Simulation summary

cubic Y2O3 (Ia-3), Ge on Y's site next to a vacancy of O, charge -2, spin 1/2, on the Y site with 6 O at a mean 2.28 Å, about C1 symmetry, nucleus: Y with 5 O at 2.23 to 2.29 Å, 3.24 Å from the atom with the most spin / PBEsol on HSE06 geometries (remark: the isotropic part lacks core polarization) / ⁸⁹Y isotropic hyperfine coupling constant: -9.27 MHz / A_dip(⁸⁹Y) (A∥ = A_iso + 2A_dip): -1.63 MHz